First-principles data

compound & symmetry & method & remark & E_form [eV atom⁻¹] & experimental value \\
\hline
tetragonal HfWC2 & P4/mmm & PW91 & - & -0.42 & - \\
hexagonal WMoN2Br2 & P-6m2 & LDA & doubtful: it includes the strain energy of another functional's geometry & -0.02 & - \\
trigonal Mn4Nb2O9 & P-3c1 & PBE+U & - & -2.54 & - \\
tetragonal SnPbTi2O6 & P4mm & MACE-MPA-0 (machine-learned potential) & - & -2.48 & - \\
tetragonal RhCo4 & I4/mmm & PBEsol & - & 0.07 & - \\
cubic ReSTe & F-43m & PBE & - & -0.37 & - \\
rock-salt ZnO & Fm-3m & MACE-MPA-0 (machine-learned potential) & - & -1.43 & ZnO (zincite, P63mc): formation enthalpy -83.7 kcal/mol (298 K) \\
rhombohedral HfWCN & R3m & r2SCAN+rVV10 & doubtful: it includes the strain energy of another functional's geometry & -0.86 & - \\
TiVGe2 & Pmmm & r2SCAN & - & -0.28 & - \\
orthorhombic La2PdAuSi4 & Amm2 & PBEsol & - & -0.63 & - \\
rhombohedral In2Al2NAs3 & R3m & LDA & - & -0.20 & - \\
PtPdAuCd & P2/m & WC & doubtful: it includes the strain energy of another functional's geometry & -0.20 & - \\